Simulation summary

| formula | symmetry | method | energy offset ΔE to the next same-spin valence band [eV] |
|---|---|---|---|
| rhombohedral FeH$_6$P$_3$O$_{12}$ | R$\bar{3}$c | r2SCAN+U | 0.00 |
| trigonal NiN$_8$H$_{12}$O$_6$ | P$\bar{3}$c1 | r2SCAN+rVV10 | 0.00 |
| monoclinic MnCa$_2$SrBr$_8$ | P2/m | r2SCAN+U+rVV10 | 0.05 |
| NpI2F | R3m | r2SCAN+rVV10 | 0.00 |